First-principles data

compound	symmetry	functional	bulk modulus [GPa]
CuAuHgSiSe4	I-4	PET-OMat-S (machine-learned potential)	56
TiNbFe intermetallic	Imma, no. 74	PBEsol	184
KTlTe2	I4/mcm	BEEF-vdW	16
MgTlAsCl₆	P312, no. 149	rVV10+SOC	22